* Pb₆S₂TeSe₃ in Cm, No. 8: MACE-MPA-0 (machine-learned potential) transverse elastic wave velocity in the polycrystal 1.655 km/s, Θ_D (elastic) 176.6 K